alpha-Si₃N₄, niobium-for-silicon substitution (Nb_Si), Wyckoff 6c, CN = 4 (N), d_avg = 1.74 Å
functional: hybrid DFT (HSE06)
nearest-neighbor Nb-N distance (charge state +1): 1.90 angstrom
Nb off-site displacement, q = +1: 0.10 angstrom
nearest-neighbor Nb-N distance (charge state 0): 1.94 angstrom
Nb off-site displacement, q = 0: 0.16 angstrom
nearest-neighbor Nb-N distance (charge state -1): 1.99 angstrom
Nb off-site displacement, q = -1: 0.28 angstrom